Calculated properties

At the r2SCAN level, ScPdSn2 (P4/mmm) shows a ρλ along the worst axis of 12.5 ×10⁻¹⁶ Ω m².

According to r2SCAN, Mg4Pd3Cu (R-3m) has an electronic density of states at the Fermi level N(E_F) of 0.33 per eV per atom.

According to r2SCAN, PdGa6Ge2 (P-62m) has a Ge 4s orbital occupancy per atom of 1.3, a germanium 4s band centre (filled states only, Fermi level at zero) of -8.37 eV, a Ge 4p orbital occupancy per atom of 2.7 and a germanium 4p band centre (filled states only, Fermi level at zero) of -3.78 eV.

According to r²SCAN+rVV10, C5H3Br2Cl2HgN (P21/c) has a Hg 5d orbital occupancy per atom of 9.9, an occupied Hg 5d band center relative to the valence band maximum of -5.41 eV, a C 2p orbital occupancy per atom of 2.7, an occupied C 2p band center relative to the valence band maximum of -5.26 eV, a N 2p orbital occupancy per atom of 3.5 and an occupied N 2p band center relative to the valence band maximum of -4.07 eV.

At the r2SCAN level, Na2AlSi3O8(OH) (P-1) shows a stiffness coefficient c44 of 40.1 GPa, a stiffness coefficient c55 of 39.4 GPa, a stiffness coefficient c66 of 34.4 GPa, a stiffness coefficient c14 of -5.0 GPa, a stiffness coefficient c15 of 6.0 GPa and a stiffness coefficient c16 of 8.8 GPa.

According to r2SCAN, BaSrSn3 (Cmcm) has an average net Bader charge per Ba atom of 1.28 e, an average net Bader charge per Sr atom of 1.35 e and an average net Bader charge per Sn atom of -0.88 e.

According to r²SCAN+rVV10 shifted to the HSE06 gap, Cs2UNp2S6 (C2/m) has a computed optical absorption onset relative to E_g of 0.27 eV, an energy at which direct absorption first reaches 10 per micrometre of 1.87 eV, an α_dir(589 nm) of 23 per μm and an ideal solar conversion efficiency of a 0.5 micron thick PV cell without phonon-assisted absorption of 22.7 %.

According to r2SCAN, HfCo2Si2 (I4/mmm) has a ρλ along the worst axis of 17.2 ×10⁻¹⁶ Ω m².

At the r2SCAN level, AgAlCr4Se8 (F-43m) shows a magnetic polarization J of 0.46 T.

At the r²SCAN+rVV10 level, ZrTiBi4 (I422) shows an electronic density of states at the Fermi level N(E_F) of 0.32 per eV per atom.

According to r²SCAN+rVV10, C10H4N2S2 (P-1) has a stiffness coefficient c45 of 3.8 GPa, a stiffness coefficient c46 of -2.5 GPa and a stiffness coefficient c56 of -2.0 GPa.

At the r2SCAN level, VRh2Zn (P4/mmm) shows an ε_2^inter(3 eV) of 24 and an ε_2^inter(5 eV) of 8.8.